Simulation summary

Q: What does HSE06 (relaxed in HSE06) give for oxygen interstitial defect in amorphous In-Ga-Zn oxide of metal composition In:Ga:Zn = 1:4:1 (remark: a learned potential made the glass; not checked against measurements, and a related check on crystals missed)?
A: The standard deviation over sites of the transition level above valence band (0/-2) is 0.29 eV.